{"compound": "a free-standing (101) film of 8 cation layers cut from tetragonal (P42/nmc) HfO2", "system": "indexed on a 3.6 × 3.6 × 5.2 Å cell, bare", "method": "one-shot HSE06 on r2SCAN+rVV10 orbitals and geometries", "remark": "not checked against measurements; the k-mesh can miss a band edge", "two-surface average ionization energy (IE) [eV]": 7.90, "E_vac − E_CBM averaged over both faces [eV]": 1.95, "calculated VBM–CBM gap (counting any surface states) [eV]": 6.0}
{"compound": "freestanding (100)-oriented monoclinic Hf0.5Zr0.5O2 (P21/c) thin film with a thickness of 6 cation layers", "system": "Hf and Zr in alternate planes, 2×1 cell, bare", "method": "one-shot HSE06 on r2SCAN+rVV10 orbitals and geometries", "remark": "not checked against measurements; the k-mesh can miss a band edge", "two-surface average ionization energy (IE) [eV]": 8.27, "E_vac − E_CBM averaged over both faces [eV]": 3.10, "calculated VBM–CBM gap (counting any surface states) [eV]": 5.2}